Computed values

Mn₃ScN₄ in I4/mmm, no. 139; r2SCAN (remark: the magnetic order is undecided); net magnetization: 0.54 Bohr magnetons per atom
HfTi5C3 in C2/m; r2SCAN (remark: with most of the surface rearranged); elongation of the equilibrium crystal habit: 1.15; ECS flatness: 1.02; proportion of the equilibrium particle surface occupied by the dominant facet type: 27 %; weighted surface energy of the Wulff shape: 2.40 J/m^2; ΔEf (5 nm particle): -0.441 eV atom⁻¹; sphericity of the Wulff shape: 0.94